BiAlO3 in P4mm / CAM-B3LYP / calculated band gap: 5.79 eV